Calculated properties

r²SCAN+rVV10 run on CeBr3Cl (Imma) finished: energy above hull = 78 meV/atom, cohesive energy = 3.85 eV/atom, density = 4.12 g/cm³